Simulation summary

[r2SCAN+rVV10] SiAsSe (space group C2/m): enthalpy of formation = -0.26 eV atom⁻¹
[r²SCAN] Cu4Mo5O17 (space group P-1): enthalpy of formation = -1.72 eV atom⁻¹